First-principles data

Task: estimate the r2SCAN+rVV10 result for VLi4Br6F in I-4m2, tetragonal.
Answer: E_form -1.7 eV per atom